{"compound": "Hg2Pb2SSe3", "space_group": "P3m1", "method": "M05-2X", "calculated electronic band gap [eV]": 3.19}
{"compound": "WPbCu6S8", "space_group": "F-43m", "method": "HSE06 hybrid DFT", "E_form [eV atom⁻¹]": -0.42}
{"compound": "Al2PtW4Nb", "space_group": "Pm", "method": "PET-OMAD-S (machine-learned potential)", "bulk elastic modulus [GPa]": 226}
{"compound": "Zn2PdCu3Ca", "space_group": "Fmm2", "method": "r2SCAN meta-GGA", "remark": "doubtful", "N(E) within ~0.2 eV of EF [states/eV per atom]": 0.336}